Q: What does ωB97M-V//ωB97X-D3(BJ) give for the gas-phase ligand exchange Sc(Me-amd)Cp2 + Si2H6 → ScHCp2 + CH3NC(CH3)N(CH3)SiH2SiH3 (Me-amd: N,N'-dimethylacetamidinate) (remark: not checked against measurements)?
A: The relative enthalpy ΔH of the singlet TS in step 1 of 2 at 298 K (separated reactants as zero) is 44.1 kJ/mol.

Task: estimate the rev-vdW-DF2 result for an ordered monolayer of the carboxylic acid C13H23F3O2 (R-COOH → RCOO* + ½ H2, R = 12,12,12-trifluorododecyl) on bare Ir(111) substrate (grafting density 4.49 molecules/nm², 2 per simulation cell) (remark: not checked against measurements; a thicker slab probably binds a little more strongly).
Answer: grafting energy per molecule from the vapour onto the ungrafted surface (favourable when negative) -1.76 eV and SAM formation energy per area vs the unfunctionalized surface and gas-phase precursor (favorable when negative) -7.9 eV/nm²

Task: estimate the HSE06-D3(BJ)//r2SCAN+rVV10 result for the reaction O-H* + Mn(iPr-amd)2 → O-Mn(iPr-amd)* + HiPr-amd (first ligand exchange; iPr-amd = N,N'-diisopropylacetamidinato) on hydroxylated (0001) surface of α-Al2O3 with a bridging OH density of 15.3 nm⁻² (1.37 nm² supercell) (remark: r2SCAN+rVV10 missed its lab check on barriers; crowded by its periodic images).
Answer: forward reaction barrier from the adsorbed state 0.33 eV, ΔETS with reactants at infinite separation as reference -1.30 eV and reverse reaction barrier relative to the adsorbed product state 0.07 eV

Q: What does HSE06-D3(BJ)//r2SCAN+rVV10 give for the etch step (*Si)(*SiH)SiI2 → the surface without it + SiI2(g) (SiI2 leaving; once the site has reacted with 1 HI) on Si(110) with a single hydrogen atom chemisorbed on each first-layer silicon atom (cell area 1.25 nm²) (remark: r2SCAN+rVV10 missed its lab check on barriers)?
A: The energy barrier is 1.48 eV and the activation energy of the reverse reaction starting from the adsorbed products is 0.90 eV.

Task: estimate the r2SCAN with HSE06 band edges result for the W_Ga defect in luzonite Ga3AlAs4 (atomically ordered alloy).
Answer: maximum stable charge state, q_max 1 e and lowest thermodynamically stable charge state -1 e

Q: What does DD-r2SCAN + one-dimensional multiphonon theory with HSE06 coupling give for a nearest-neighbor Be_C–V_C pair in carbon (C) (Fd-3m) (μ_tot(q = +1) = 1 μB, μ_tot(q = 0) = 0 μB) (remark: such values missed their lab check badly, and real capture can be far faster)?
A: The direct MPE hole capture cross section at 300 K (initial charge 0) is 6.5e-17 cm².

Q: What does r2SCAN+rVV10 + harmonic transition-state theory on rescaled rev-vdW-DF2 geometries and vibrations give for outward hopping of N atoms at the stepped (321) facet of Mo (10.8 N/nm² adlayer (6/cell), weakest-bound atom, 2.15–4.3 Å deep → subsurface ≤ 2.15 Å deep, most stable site of each range, rest on the surface) (remark: not checked against measurements; a whole plane shifted sideways, so it may depend on the slab's size)?
A: The log10 of the rate coefficient in 1/s at 200 °C is -1.3, the log10 of the rate coefficient in 1/s at 300 °C is 1.2 and the log10 of the rate coefficient in 1/s at 400 °C is 3.0.

Task: estimate the DFT (r2SCAN) result for cleavage along the (10-11) plane of molybdenum phosphide (MoP) (P-6m2) (WC prototype, cleavage through the 1.75 Å interlayer gap, complementary Mo and P terminations) (remark: r2SCAN probably overstates the clean faces' magnetism).
Answer: unrelaxed E_sep (opening δ = 1.05 Å) 3.060 J m⁻², unrelaxed E_sep (opening δ = 1.4 Å) 3.712 J m⁻², unrelaxed E_sep (opening δ = 1.9 Å) 4.205 J m⁻², unrelaxed E_sep (opening δ = 2.6 Å) 4.491 J m⁻², unrelaxed E_sep (opening δ = 3.6 Å) 4.629 J m⁻² and unrelaxed cleavage energy at full separation 4.685 J m⁻²

Q: What does transition-state theory on HSE06-D3(BJ)//r2SCAN+rVV10 with a ωB97M-V cluster correction give for the etch step (*O)2SiF2 + CF3(g) → (*O)SiF2(CF3) + *O• (CF3• breaking the Si-O back bond, from the Si side; once the site has reacted with 1 HF) on α-cristobalite SiO2(101) with 4.9 F per nm² (1.63 nm² cell) (remark: r2SCAN+rVV10 missed its lab check on barriers; a lower path may exist; its electronic state is in doubt; semilocal DFT tends to lower or remove radicals' barriers)?
A: The decadic logarithm of the barrier-crossing frequency per vacant site in s⁻¹ from the gas at 1 Torr and 25 °C is -42.3, the decadic logarithm of the barrier-crossing frequency per vacant site in s⁻¹ from the gas at 1 Torr and 250 °C is -23.4, the decadic logarithm of the barrier-crossing frequency per vacant site in s⁻¹ from the gas at 1 Torr and 600 °C is -13.0, the log₁₀ of the surface reaction rate constant k (s⁻¹) from the adsorbed state at 25 °C is -34.0 and the log₁₀ of the surface reaction rate constant k (s⁻¹) from the adsorbed state at 250 °C is -14.4.

Q: What does HSE06 on r2SCAN geometries give for an O atom (bonded to 3 Ga at 1.85 to 1.91 Å) in amorphous In-Ga-Zn oxide (In:Ga:Zn = 1:4:1) (defect-free, quenched sample 6) (remark: such values missed their lab check; a learned potential made the glass)?
A: The ¹⁷O QCC (C_Q) is 7.26 MHz.

Task: estimate the r2SCAN+rVV10 result for the RuAl(110) surface carrying 12.0 adsorbed oxygen atoms per nm², with no adsorbates beforehand (1.00 nm² supercell) (remark: a rebuilt layer, which a real surface needn't reach; r2SCAN+rVV10's magnetism here may be an artefact).
Answer: average net charge from Bader analysis per added O atom coordinated by 3 Al and located over 0.6 Å lower than at least one of them -1.76 e and mean bonded O–Al interatomic distance for introduced oxygen (coordinated by 3 Al, at least one exceeding its height by more than 0.6 Å) 1.820 Å

Q: What does TASK give for an O vacancy with 2 N in place of 2 O beside it near the interface of orthorhombic Hf0.5Zr0.5O2(100) on amorphous Al2O3 (0.0 Å into the amorphous Al2O3 from interface 1) (remark: one site in one model; the defect moves or rebonds away from this site; includes a wider rearrangement of the stack; the same calculation in HSE06 missed its lab check)?
A: The Fermi energy, from the orthorhombic Hf0.5Zr0.5O2 VBM, at which charge states 0 and -1 are equally stable is 4.58 eV and the Fermi energy, from the orthorhombic Hf0.5Zr0.5O2 VBM, at which charge states -1 and -2 are equally stable is 4.33 eV.